With r²SCAN, we obtain for alpha-Sr$_2$VO$_4$ a DOS within ~0.2 eV of E$_F$ of 0.283 states/eV per atom, a near-E$_F$ spin polarization of 97.24 % and a maximum local spin moment of 0.998 μB.